First-principles data

Task: estimate the PBEsol result for Ta substituting for Mo (site 1 of 2) in Nb4WMo3 (P4/mmm) (1 in 12).
Answer: density of states N(E) averaged over approximately E<sub>F</sub> ± 0.4 eV 0.732 states/eV per atom

Q: What does LDA give for a NiRhMg<sub>4</sub>(110) slab (P4/mmm) (11.0 Å thick film)?
A: The E<sub>vac</sub> − E<sub>F</sub> is 4.2 eV.

Task: estimate the r2SCAN+rVV10 result for a substitutional B atom (BC) in carbon (P6/mmm) (1 of 36 replaced) (remark: doubtful).
Answer: total spin moment m<sub>s</sub> of the cell 0.188 Bohr magnetons and largest atomic spin magnetic moment 0.015 Bohr magnetons

Task: estimate the MS-PBEl result for HfGe (Cmcm) (remark: doubtful: it includes the strain energy of another functional's geometry).
Answer: E<sub>f</sub> -0.7 eV per atom

Task: estimate the HSE06 result for Rh<sub>2</sub>Mg<sub>2</sub>Si (P4/mbm) (remark: doubtful: it includes the strain energy of another functional's geometry).
Answer: E<sub>f</sub> -0.8 eV per atom

Q: What does rigid-ion Morse (force field) give for Zr<sub>3</sub>Al<sub>4</sub>O<sub>12</sub> (R-3)?
A: The C<sub>44</sub> is 138.2 GPa, the maximum phonon frequency at Γ (simulation cell) is 899.0 cm-1, the Poisson's ratio (Voigt–Reuss–Hill average) is 0.296, the v<sub>L</sub> (polycrystal) is 9.338 km/s, the aggregate shear-wave velocity V<sub>S</sub> is 5.029 km/s and the θ<sub>D</sub> from the mean sound velocity is 765.0 K.

Task: estimate the PBEsol result for Y substituting for Hf (site 2 of 2) in Hf4GaGeC2 (P-6m2) (1 in 16).
Answer: substitutional energy 0.8 eV

Task: estimate the r2SCAN result for a neutral N vacancy in SnGe2N4 (Fd-3m) (28-atom cell).
Answer: mean outward NN displacement Δr around the defect 0.009 Å and maximum displacement of a host atom from its unrelaxed position 0.263 Å

Task: estimate the PBEsol+D3 result for In substituting for Ge in Ag2GeSiTe4 (Fmm2) (1 in 4).
Answer: theoretical HOMO-LUMO gap 0.000 eV

Q: What does rMS-RPBEl give for SnPt<sub>2</sub>SrAs (P2<sub>1</sub>/m)?
A: The E<sub>f</sub> is -0.8 eV per atom.

Task: estimate the HSE06 result for the (100) surface of SrCuGaSi2 (I-4m2) (4.3 Å film) (remark: doubtful).
Answer: density of states N(E) averaged over approximately E<sub>F</sub> ± 0.2 eV 0.473 states/eV per atom

Q: What does PET-OMAD-S (machine-learned potential) give for a zirconium ditelluride(010) slab (C2/m) (7.7 Å thick film)?
A: The surface energy γ is 0.9 J/m2.

Task: estimate the LDA result for Mg8Pd2Sn3 (Cmmm).
Answer: density of states N(E) averaged over approximately E<sub>F</sub> ± 0.4 eV 0.313 states/eV per atom

Task: estimate the PBEsol result for a neutral Rh vacancy (12-fold site) in SrRh6GeAs3 (P-6m2) (33-atom cell).
Answer: density of states N(E) averaged over approximately E<sub>F</sub> ± 0.4 eV 0.465 states/eV per atom

Q: What does HLE17 give for PtSn<sub>2</sub>HfSe<sub>8</sub> (Cm)?
A: The CBM effective mass is 0.72 m0.

Q: What does PBEsol give for PtCaGe (P2<sub>1</sub>3)?
A: The E<sub>f</sub> is -0.8 eV per atom.